We ran HSE06 ΔSCF on r2SCAN+rVV10 geometries on a surface Zr atom (bonded to 7 O, and to O of the adsorbate; 1.7 Å below the adsorbate-free surface's top heavy atom) beside adsorbed atomic O on hydroxyl-covered monoclinic ZrO<sub>2</sub>(-111) with a bridging OH density of 4.5 × 10¹⁴ cm⁻² (adsorbed at a surface density of 0.75 × 10¹⁴ per cm²) (remark: its lab check passed, but had no case like this; a bond of the surface opens; less sure for a transition metal in a compound) and found that its Zr 3d5/2 core-level shift with respect to the substrate line is 0.19 eV.
When the reaction CH3CH2OH* → CH3CHOH* + H* on Rh(111) precovered with 3.0 CH2CHCH2 per nm² (1.01 nm² cell) is calculated with RPBE//rev-vdW-DF2 (remark: the reactant is unbound in this method, so this means little), the transition-state energy relative to the adsorbed reactant is 1.09 eV.
When an interfacial N dangling bond backed by three Ga, with F added, in SiO<sub>2</sub> on the polar faces of GaN (distance from interface 2 1.1 Å, within GaN, (000-1) N-face in contact with SiO<sub>2</sub>) is calculated with r2SCAN (remark: one site in one model; the site was built around H, so may be tight; a lower structure may be missing; not checked against measurements), the binding energy of F (positive for bound) referenced to the F interstitial 4.9 Å deep in GaN, E<sub>F</sub> at midgap of GaN is 1.24 eV.
When gaseous GeH3(SiMe3) (name: (trimethylsilyl)germane) is calculated with binary-encounter-Bethe (BEB) theory on Hartree-Fock orbitals with an ωB97M-V threshold (remark: this method missed its lab check), the total electron ionization (EI) cross-section maximum is 16.6 Å².
We ran HSE06 ΔSCF on r2SCAN+rVV10 geometries on a surface Zn atom (bonded to 4 O; 1.3 Å below the adsorbate-free surface's top heavy atom; one of 2 alike) beside intact adsorbed H2O2 on hydroxylated wz-ZnO(0001) (5.6 μ-OH nm⁻²) (adsorbed at a surface density of 0.92 × 10¹⁴ per cm²) (remark: the slab has an unscreened polarization field; the slab's own field lowers the top's lines by roughly 0.2 eV against the substrate's; at best metastable, as a reacted form is lower; a bond of the surface opens) and found that its Zn 2p3/2 core-level shift with respect to the substrate line is 0.70 eV.
We ran HSE06 on the complex formed by gallium incorporated on the germanium sublattice and gallium incorporated on the germanium sublattice (GaGe–GaGe) in rutile GeO<sub>2</sub> (P4<sub>2</sub>/mnm, tetragonal) (charge 0, spin 1, about Cs symmetry, nucleus: O with 2 Ge at 1.86 to 1.87 Å and 1 Ga at 1.94 Å, 2.71 Å from the atom with the most spin, mean of 2 alike) and found that its site-projected net spin of p character (PAW sphere) is 0.029 electrons.
We ran r2SCAN on dissolved Au in TiSi (Pnma) (rich limits set by the pure elements or spontaneous vacancies, ignoring other compounds) (remark: not checked against measurements) and found that its equilibrium activation energy for diffusion by the interstitial mechanism, relative to its most stable site (Ti-rich limit) is 6.53 eV and its equilibrium activation energy for diffusion by the interstitial mechanism, relative to its most stable site (Si-rich limit) is 4.92 eV.
We ran ωB97M-V//PBE0-D3(BJ) on the gas-phase reaction Cu(acac)(PF3) → Cu(acac) + PF3 (acac: acetylacetonato) (remark: this method missed its lab check) and found that its Δ<sub>r</sub>G (500 K, 1 bar) is 46 kJ mol⁻¹ and its Δ<sub>r</sub>G (700 K, 1 bar) is 12 kJ mol⁻¹.
We ran PBEsol on HSE06 geometries on the complex formed by zirconium incorporated on the hafnium sublattice and a hydrogen interstitial defect (Zr<sub>Hf</sub>–H<sub>i</sub>) in baddeleyite-type HfO<sub>2</sub> (charge 0, spin 1/2, about C1 symmetry, nucleus: H with 1 O at 0.98 Å and 1 Zr at 2.34 Å, part of the defect, 2.34 Å from the atom with the most spin) (remark: this charge is never the stable one) and found that its ¹H isotropic hyperfine coupling constant is 7.64 MHz, its ¹H dipolar hyperfine coupling T (A∥ = a<sub>iso</sub> + 2T) is 2.67 MHz and its net unpaired spin inside the atomic Voronoi polyhedron is 0.015 electrons.
We ran LDA on wurtzite GaN alloyed with Zn and Ge at 4.17% and 4.17% of the cation sites, respectively (fully relaxed, one Ga<sub>44</sub>Zn<sub>2</sub>Ge<sub>2</sub>N<sub>48</sub> SQS, uniform switching through the layered hexagonal (P6_3/mmc) structure) (remark: the same calculation in r2SCAN+rVV10 missed its lab check; real films switch at far lower fields) and found that its E<sub>c</sub>,int from the path's maximum slope, forward direction is 40.5 MV/cm and its intrinsic coercive field from the maximum slope of the switching path, backward is 40.8 MV/cm.
When Ni(cyclo[CCHCHCHCH])(CH2CHCH2) adsorbed on Ni/Si-terminated NiSi(010) (axes b < a < c) is calculated with RPBE//rev-vdW-DF2 (remark: the same calculation in rev-vdW-DF2 missed its lab check; an adsorbate's ring lies on the surface, and has nearly left its metal), the formation energy referenced to solid Ni and gas-phase CH<sub>4</sub> and H<sub>2</sub> is 9.64 eV.
We ran r2SCAN+rVV10 on H_i near the a-HfO<sub>2</sub>/1L-WS<sub>2</sub> interface (6.0 Å deep in the amorphous HfO<sub>2</sub> measured from interface #1, number of bonds: 1 to O for charge +1 e, 2 to Hf for charge -1 e) (remark: one site in one model; shallow levels aren't counted; its depth differs with its charge) and found that its charge state stable throughout the bandgap of single-layer WS<sub>2</sub> is 1 e.